| formula | symmetry | case | method | calculated band gap [eV] | measured |
|---|---|---|---|---|---|
| Ba2ZrTiSe6 | P-3m1 | under 1.5 GPa | PBEsol | 0.00 | - |
| 1T-PtSe2 | P-3m1 | under 3 GPa | PBE | 0.00 | PtSe2 (1T, P-3m1): band gap = 0.62 eV (film, bilayer, scanning tunneling spectroscopy) |
| ordered W0.25Mo0.75Te2 | Pmm2 | (010) in-plane biaxial strain of -1% | PBE0@PBE | 1.76 | - |
| PdNiZn2 | P4/mmm | +1.6% uniaxial deformation along [110], cell otherwise fixed | PBEsol | 0.00 | - |